Calculated properties

With r2SCAN+rVV10//rev-vdW-DF2, we obtain for the reaction MoCl5* + SiI3* → MoCl4* + SiClI3* on Si-terminated hexagonal MoSi2(10-11) (remark: this method puts whole depositions too far uphill; the surface itself rearranges; an adsorbate has partly split) a reaction energy (each species adsorbed separately) of 1.07 eV.
Calculations on adsorbed CC(O)CC(CF2)O → adsorbed CCCC(CF2)O + adsorbed O on η2-CuAl(001) with Al/Cu termination, lattice axes labelled so that b < c < a with optB88-vdW//rev-vdW-DF2 (remark: not checked against measurements) yield a reaction energy (each species adsorbed separately) of -0.92 eV.
Calculations on the surface reaction cod* → cyclo[CCH2CH2CHCHCH2CH2CH]* + H* on the (100) facet of Rh (cod: 1,5-cyclooctadiene) with RPBE//rev-vdW-DF2 (remark: not checked against measurements) yield a reaction energy (each species adsorbed separately) of -0.18 eV.
Calculations on (CH3)3CNH2(a) → CH3C(CH3)CH3(a) + NH2(a), HfN(100), Hf/N termination with rev-vdW-DF2 (remark: not checked against measurements) yield a reaction energy (each species adsorbed separately) of -0.75 eV.
Calculations on the reaction NH2* + H2O2 → OOH* + NH3 (surface group's replacement) on amorphous Si3N4 with 4.3 NH2 and 4.3 NH per nm² (1.16 nm² cell) with r2SCAN+rVV10 (remark: not checked against measurements; its edge-sharing tetrahedra may be unusually reactive; one patch of a glass that a learned potential made) yield a reaction energy (from the separated reactants to the separated products) of -0.52 eV, a reaction energy (from the separated reactants to the adsorbed products, before desorption) of -0.85 eV and a desorption energy of the gaseous product of 0.34 eV.
With r2SCAN+rVV10, we obtain for the reaction O-H* + Si2Cl6 → O-Si(SiCl3)Cl2* + HCl (first ligand exchange; SiCl3 = trichlorosilyl) on (-111) surface of monoclinic HfO2, hydroxylated with 2.3 terminal and 2.3 bridging OH plus 2.3 H2O per nm² (computational cell spanning 1.31 nm^2) (remark: not checked against measurements; other bonds change too) a reaction energy (from the separated reactants to the separated products) of -0.74 eV, a reaction energy (from the separated reactants to the adsorbed products, before desorption) of -1.33 eV and a desorption energy of the gaseous product of 0.59 eV.
Calculations on the reaction cyclo[C(CH3)(SiCl2)CHCHCHCH]* → (MeCp)* + SiCl2* on Sc/Si-terminated ScSi(010) (axes c < a < b) with RPBE//rev-vdW-DF2 (remark: not checked against measurements) yield a reaction energy (each species adsorbed separately) of -1.52 eV.
Calculations on CHCCHCHC* → CHCHC* + CHC* on Ir(100) with RPBE//rev-vdW-DF2 (remark: not checked against measurements) yield a reaction energy (each species adsorbed separately) of 0.32 eV.
Calculations on the reaction Ni(acac)2* → Ni(CH3C(O)CHC(CH2)O)(acac)* + H* on Al-terminated NiAl(100) (acac: acetylacetonate) with RPBE//rev-vdW-DF2 (remark: this method puts whole depositions too far uphill) yield a reaction energy (each species adsorbed separately) of -0.48 eV.
Calculations on the elementary step HCOOH* → HCO* + OH* over Ru(10-15) at a (Cp) precoverage of 1.8 per nm² (periodic surface cell of 1.69 square nanometres) with rev-vdW-DF2 (remark: not checked against measurements) yield a reaction energy (each species adsorbed separately) of -1.18 eV.
Calculations on the bond-breaking step that turns adsorbed PF2 into adsorbed PF plus fluorine adatom on Al/Ru-terminated RuAl(110) with optB88-vdW//rev-vdW-DF2 (remark: not checked against measurements) yield a reaction energy (each species adsorbed separately) of -0.20 eV.
With r2SCAN+rVV10//rev-vdW-DF2, we obtain for the reaction CH3CH2I* → CH3CHI* + H* on Mo(110) precovered with 5.3 I per nm² (1.12 nm² cell) (remark: not checked against measurements; the layer rearranges into a higher form than its reference, and a lower one may exist) a reaction energy (each species adsorbed separately) of 0.46 eV.
Calculations on the reaction hfac* → CF3C(O)CC(CF3)O* + H* on Al/Cu-terminated θ-CuAl2(101) (hfac: hexafluoroacetylacetonate) with r2SCAN+rVV10//rev-vdW-DF2 (remark: not checked against measurements; the surface itself rearranges) yield a reaction energy (each species adsorbed separately) of 0.22 eV.
Calculations on the reaction Co(tmeda)Cl2* + SiCl3* → Co(tmeda)Cl* + SiCl4* on Si-terminated CoSi2(111) (tmeda: tetramethylethylenediamine) with RPBE//rev-vdW-DF2 (remark: this method puts whole depositions too far uphill) yield a reaction energy (each species adsorbed separately) of -0.09 eV.
Calculations on loss of one Cl atom from adsorbed Al(CH2CHCH2)Cl2 to the surface, forming Al(CH2CHCH2)Cl* and Cl*, on Al-terminated Ni2Al3(10-11) with rev-vdW-DF2 (remark: this method puts whole depositions too far uphill) yield a reaction energy (each species adsorbed separately) of -0.40 eV.
With r2SCAN+rVV10, we obtain for the reaction SiH(NMe2)3 → SiH(NMe2)2* + NMe2* (dissociative adsorption) on Si(100) p(2×2) with buckled dimers and no adsorbates (computational cell spanning 1.18 nm^2) (remark: not checked against measurements; other bonds change too) a reaction energy (from the separated reactants to the product) of -2.90 eV.
With optB88-vdW//rev-vdW-DF2, we obtain for the reaction Al(CH3)3* → Al(CH3)2* + CH3* on Al-terminated Al3Ti(110) precovered with 17.1 Al per nm² (1.4 nm² cell) (remark: this method puts whole depositions too far uphill) a reaction energy (each species adsorbed separately) of 0.01 eV.
Calculations on the ligand transfer F* + Al(CH3)3 → CH3* + AlF(CH3)2, which hands CH3 to a top In atom (originally bonded to 3 O and 3 F; already with 2 CH3 in place of as many F; already 2.7 Å from its original site) on fluorine-terminated bixbyite-type In2O3(111) with a F surface density of 3.4 nm⁻² (in-plane supercell area: 1.78 nm2) with HSE06-D3(BJ)//r2SCAN+rVV10 (remark: not checked against measurements; other bonds change too) yield a reaction energy (from the separated reactants to the separated products) of -0.70 eV, a reaction energy (from the separated reactants to the adsorbed products, before desorption) of -3.54 eV and a desorption energy of the gaseous product of 2.85 eV.
With r2SCAN on r2SCAN+rVV10 geometries, we obtain for the reaction B-O + H2S → B-SH + H-O of one molecule with one B-O bond in B- and P-doped silica glass with B:P:Si = 3:2:14 (simulated as Si28B6P4O75) (for one 1.37 Å B–O bond chosen for a low-energy transition state, attacked B bonded to 3 O, leaving O bonded to 1 B and 1 Si with a bond angle of 118°) (remark: the same calculation in r2SCAN+rVV10 missed its lab check on reaction energies; the glass is a bond-switching model; the attacked bond doesn't fully break) a reaction energy (from the free gas and the empty glass, negative if favourable) of 1.06 eV.
Calculations on the step Ni(CH2CHCH2)2* + H* -> Ni(CH2CHCH2)* + CH3CHCH2* over Ni/Si-terminated NiSi(010), axes b < a < c with rev-vdW-DF2 (remark: this method puts whole depositions too far uphill) yield a reaction energy (each species adsorbed separately) of -1.32 eV.
With r2SCAN on r2SCAN+rVV10 geometries, we obtain for the reaction Si-O + HCl → Si-Cl + H-O of one molecule with one Si-O bond in amorphous SiO2 of ordinary density, built by bond switching (lowest found in a search over such bonds) (remark: the same calculation in r2SCAN+rVV10 missed its lab check on reaction energies; the glass is a bond-switching model) a reaction energy (from the free gas and the empty glass, negative if favourable) of 0.04 eV.
With rev-vdW-DF2 on r2SCAN+rVV10 geometries, we obtain for the reaction Ge-Se + HBr → Ge-Br + H-Se of one molecule with one Ge-Se bond in a-GeSe2 (at one 2.51 Å bond picked as typical, with the attacked Ge bonded to 3 Se and 1 Ge, and the leaving Se to 3 Ge at angles of 105° and 111° to the bond) (remark: the same calculation in r2SCAN+rVV10 missed its lab check on reaction energies; a learned potential made the glass) a reaction energy (from the free gas and the empty glass, negative if favourable) of -0.07 eV.
With RPBE//r2SCAN+rVV10, we obtain for the etch step *PdF + *F → PdF2(g) (the Pd is an adatom, and takes F from the terrace) on F-covered Pd(111) (1.0 F atoms per nm² on the terrace) (in-plane supercell area: 1.05 nm2) (remark: not checked against measurements; its electronic state is in doubt) a reaction energy (to the adsorbed products, before desorption) of -0.82 eV.
Calculations on the reaction CH3* → CH2* + H* on Al/Sc-terminated Al3Sc(111) precovered with 8.6 CH3 per nm² (1.16 nm² cell) with optB88-vdW//rev-vdW-DF2 (remark: not checked against measurements) yield a reaction energy (each species adsorbed separately) of -0.21 eV.